First-principles data

crystal; symmetry; theory; remark; ΔH_mix relative to Cu2CdSiSTe3 (Cm) and Cu2CdSiSSe3 (Cm) [meV atom⁻¹]
CdCu2SSeSiTe2; #8; TPSS; doubtful: it includes the strain energy of another functional's geometry; 15.01